ScPdCu (No. 107); GGA-PBEsol; volume 15.5 Å^3/atom
CaAl2O4 (No. 182); HSE (remark: without LO-TO splitting); highest-frequency Γ mode without LO–TO splitting 1086 cm-1
SrNbP2O8 (No. 12); SevenNet-0 (machine-learned potential); incompressibility 56 GPa
Ti2N (No. 166), at the lattice parameters of Mo2N; GGA-PBEsol (remark: without LO-TO splitting); highest-frequency Γ mode without LO–TO splitting 661 cm-1
FeZn5 (No. 155); SevenNet-l3i5 (machine-learned potential) (remark: not the ground state; without LO-TO splitting); highest-frequency Γ mode without LO–TO splitting 209 cm-1
In4NSb2As (No. 8); GGA-PBEsol; formation energy per atom 0.06 eV/atom
LuZrGe (P4/nmm), on the lattice of ScZrGe; r²SCAN; density of states within about 0.2 eV of the Fermi energy 0.565 states/eV per atom; Drude plasma energy ħω_p averaged over directions 3.299 eV; in-plane Drude plasma frequency 3.677 eV; Drude ħω_p (c-axis component) 2.367 eV; (ρλ)_avg over directions 18.78 10⁻¹⁶ Ω m²; ρ_0λ within the basal plane 15.57 10⁻¹⁶ Ω m²
Sc2CoPd (P4/mmm); HSE; density of states within about 0.2 eV of the Fermi energy 0.347 states/eV per atom; spin polarization near the Fermi level 30.94 %; largest atomic spin magnetic moment 1.666 Bohr magnetons